When Ga2YB3N6 in P3m1 is calculated with PET-MAD-S 1.6 (machine-learned potential), the lowest q = 0 optical phonon frequency ν_opt (minus sign if imaginary) is -48.60 cm^-1.
We ran PET-OMAD-S (machine-learned potential) on bismuth oxyselenide (Bi2O2Se) in I4/mmm (ε_[001] = -3%, uniaxial) and found that its lowest q = 0 optical phonon frequency ν_opt (minus sign if imaginary) is 57.87 cm^-1.
When rock salt lead monotelluride in Fm-3m (ε_[001] = +1.5%, uniaxial) is calculated with PBE, the lowest q = 0 optical phonon frequency ν_opt (minus sign if imaginary) is -25.48 cm^-1.
We ran r2SCAN+D3(BJ) on SiCl3 in C2/m (+2.25% shear strain between [010] and [100]) and found that its lowest q = 0 optical phonon frequency ν_opt (minus sign if imaginary) is 27.97 cm^-1.
We ran MACE-MPA-0 (machine-learned potential) on Fe2CoNi in Pmmm and found that its lowest q = 0 optical phonon frequency ν_opt (minus sign if imaginary) is 109.5 cm^-1.
When titanium(IV) oxide(B) in C2/m (pressurized to 2 GPa) is calculated with PET-OMat-S (machine-learned potential), the lowest q = 0 optical phonon frequency ν_opt (minus sign if imaginary) is 117.7 cm^-1.
When HfZr2SiS8 in P-4m2 is calculated with MACE-MPA-0 (machine-learned potential), the lowest q = 0 optical phonon frequency ν_opt (minus sign if imaginary) is -77.66 cm^-1.
When Sr2CaMoO6 in Fm-3m (pressurized to 4.5 GPa) is calculated with r2SCAN, the lowest q = 0 optical phonon frequency ν_opt (minus sign if imaginary) is -193.4 cm^-1.
We ran PBEsol on TaNbC2 in R-3m and found that its lowest q = 0 optical phonon frequency ν_opt (minus sign if imaginary) is 108.3 cm^-1.
When TaAs in I41md is calculated with SevenNet-0+D3(BJ) (machine-learned potential), the lowest q = 0 optical phonon frequency ν_opt (minus sign if imaginary) is 83.79 cm^-1.
We ran PET-OMAD-S (machine-learned potential) on InAl2BP4 in P3m1 (ε_[0001] = +1.5%, uniaxial) and found that its lowest q = 0 optical phonon frequency ν_opt (minus sign if imaginary) is 53.22 cm^-1.
When gamma-TiCu is calculated with PBE, the lowest q = 0 optical phonon frequency ν_opt (minus sign if imaginary) is 172.3 cm^-1.
We ran rev-vdW-DF2 on plumbous chloride (PbCl2) in P63mc and found that its lowest q = 0 optical phonon frequency ν_opt (minus sign if imaginary) is 24.90 cm^-1.
When niobium monophosphide (NbP) in P-6m2 is calculated with optB88-vdW, the lowest q = 0 optical phonon frequency ν_opt (minus sign if imaginary) is 308.1 cm^-1.
We ran MACE-MPA-0 (machine-learned potential) on ZrTiV2O8 in Imm2 and found that its lowest q = 0 optical phonon frequency ν_opt (minus sign if imaginary) is -131.3 cm^-1.
We ran MACE-MPA-0 (machine-learned potential) on SnSi3C2Ge2 in Cm and found that its lowest q = 0 optical phonon frequency ν_opt (minus sign if imaginary) is 66.45 cm^-1.